{"compound": "tetragonal YZn₃Si", "space_group": "I4mm", "method": "r²SCAN", "volume [A^3/atom]": 17.2}
{"compound": "orthorhombic Tl₅PSe₄Br₂", "space_group": "Amm2", "method": "r2SCAN+rVV10", "volume [A^3/atom]": 31.7}